| Crystal | Space group | Case | Method | Work function [eV] |
|---|---|---|---|---|
| Ti3Bi2 | R-3m | (01-12) surface | DFT (r2SCAN) | 3.96 |
| La3HfO | Pm-3m | (111) surface | r²SCAN+rVV10 | 3.43 |